First-principles data

We ran rev-vdW-DF2 on the Nb_Sc defect 0.2 Å beneath the Al/Sc-terminated (111) surface of Al$_3$Sc (remark: this method missed its lab check on pure metals; run without spin, though it may be magnetic) and found that its E$_{sub}$ (Nb replacing Sc, solid Nb and Sc as references) is 0.26 eV and its energy of segregation from the corresponding site 4.9 Å deep to this site (negative if favorable) is -0.34 eV.
We ran RPBE on rescaled rev-vdW-DF2 geometries on Ni in place of one Si atom 0.3 Å below the Ni/Si-terminated NiSi(111) surface (b < a < c setting, Ni relaxes off-site) (remark: the same calculation in rev-vdW-DF2 missed its lab check on pure metals) and found that its ΔE$_{subst}$ with ferromagnetic Ni(s) as source and Si(s) as sink is 0.76 eV and its energy of segregation from the corresponding site 4.9 Å deep to this site (negative if favorable) is -0.56 eV.
We ran rev-vdW-DF2 on Sn in place of one Si atom in the top plane of the Si-terminated TaSi2(10-12) surface (remark: this method missed its lab check on pure metals) and found that its impurity formation energy E$_{form}$ for Sn in place of Si, relative to the elemental solids α-Sn and Si is -0.13 eV and its energy of segregation from the corresponding site 4.2 Å deep to this site (negative if favorable) is -1.78 eV.
When one carbon atom incorporated substitutionally on the tantalum sublattice 3.3 Å beneath the epsilon-TaN(10$\bar{1}$1) surface terminated by nitrogen (carbon relaxes away from the ideal site) is calculated with r2SCAN+rVV10 on rescaled rev-vdW-DF2 geometries (remark: the same calculation in rev-vdW-DF2 missed its lab check on pure metals), the substitution energy of C for Ta (C referenced to gas-phase CH$_4$ minus 2 H$_2$, Ta to solid Ta) is 7.09 eV.
When the Mg_Si defect in the topmost plane of the Si-terminated (011) surface of PtSi (lattice constants ordered b < a < c) is calculated with RPBE on rescaled rev-vdW-DF2 geometries (remark: the same calculation in rev-vdW-DF2 missed its lab check on pure metals), the E$_{sub}$ (Mg replacing Si, solid Mg and Si as references) is -0.67 eV and the energy of segregation from the corresponding site 5.1 Å deep to this site (negative if favorable) is -0.25 eV.
When N in place of one Ta atom 4.0 Å below the Al-terminated Al3Ta(110) surface (N relaxes off the site) is calculated with r2SCAN+rVV10 on rescaled rev-vdW-DF2 geometries (remark: the same calculation in rev-vdW-DF2 missed its lab check on pure metals), the formation energy of substitutional N at the Ta site relative to NH$_3$(g) − 3/2 H$_2$(g) and Ta(s) is 2.44 eV.
When Ga in place of one Ti atom 4.2 Å below the Al-terminated γ-TiAl(110) surface (indices of the four-atom cell) is calculated with r2SCAN+rVV10 on rescaled rev-vdW-DF2 geometries (remark: the same calculation in rev-vdW-DF2 missed its lab check on pure metals; the slab may have a lower magnetic state), the formation energy of substitutional Ga at the Ti site relative to GaH$_3$(g) − 3/2 H$_2$(g) and Ti(s) is -1.48 eV.
When B_Si in WSi$_2$(112) (tetragonal phase, Si termination, depth 4.4 Å) is calculated with rev-vdW-DF2 (remark: this method missed its lab check on pure metals), the formation energy of substitutional B at the Si site relative to BH$_3$(g) − 3/2 H$_2$(g) and Si(s) is 0.58 eV.
We ran RPBE on rescaled rev-vdW-DF2 geometries on the W_Al defect in the topmost plane of the Al-terminated (100) surface of RuAl (remark: the same calculation in rev-vdW-DF2 missed its lab check on pure metals) and found that its E$_{sub}$ (W replacing Al, solid W and Al as references) is 2.28 eV and its energy of segregation from the corresponding site 5.8 Å deep to this site (negative if favorable) is 1.99 eV.
When Br in place of one Si atom 4.5 Å below the Si-terminated hexagonal MoSi2(10-11) surface is calculated with BEEF-vdW on rescaled rev-vdW-DF2 geometries (remark: the same calculation in rev-vdW-DF2 missed its lab check on pure metals), the substitutional formation energy E$_f$ (μ_Br from gaseous HBr minus 1/2 H$_2$, μ_Si from bulk solid Si) is 4.60 eV.
When a single Ge-for-Rh substitution in the uppermost atomic plane of Rh(100) is calculated with RPBE on rescaled rev-vdW-DF2 geometries (remark: the same calculation in rev-vdW-DF2 missed its lab check on pure metals), the E$_{sub}$ (Ge replacing Rh, solid Ge and Rh as references) is -1.57 eV and the energy of segregation from the corresponding site 3.7 Å deep to this site (negative if favorable) is -0.98 eV.
When the O_Ti defect 1.1 Å beneath the Si/Ti-terminated (0001) surface of Ti$_5$Si$_3$ (oxygen relaxes away from the ideal site) is calculated with r2SCAN+rVV10 on rescaled rev-vdW-DF2 geometries (remark: the same calculation in rev-vdW-DF2 missed its lab check on pure metals; the slab may have a lower magnetic state; a whole plane shifted sideways, so it may depend on the slab's size; metastable, as the impurity lies over 1 eV lower away from the site), the reaction energy for substituting O for Ti, consuming H$_2$O(g) and releasing H$_2$(g) and Ti(s) is 1.58 eV and the energy of segregation from the corresponding site 3.8 Å deep to this site (negative if favorable) is -1.14 eV.
We ran RPBE on r2SCAN geometries on an Rh atom occupying an Mo site in amorphous Mo$_2$C (site-averaged) (remark: not checked against measurements; a learned potential made the glass) and found that its ΔE$_{sub}$, reference: bulk Rh, bulk Mo is 0.10 eV.
When Ag_Si in IrSi(011) (Si termination, depth 2.7 Å) (lattice constants ordered b < a < c) is calculated with r2SCAN+rVV10 on rescaled rev-vdW-DF2 geometries (remark: the same calculation in rev-vdW-DF2 missed its lab check on pure metals), the E$_{sub}$ (Ag replacing Si, solid Ag and Si as references) is 3.86 eV.
When one molybdenum atom incorporated on the titanium sublattice of Al$_3$Ti at 4.0 Å below the aluminum-terminated (110) face is calculated with rev-vdW-DF2 (remark: this method missed its lab check on pure metals), the E$_{sub}$ (Mo replacing Ti, solid Mo and Ti as references) is 0.16 eV.
When Ni-doped Mo(110) (one substitutional dopant, site 4.4 Å below the surface) is calculated with rev-vdW-DF2 (remark: this method missed its lab check on pure metals), the ΔE$_{subst}$ with ferromagnetic Ni(s) as source and Mo(s) as sink is 0.85 eV.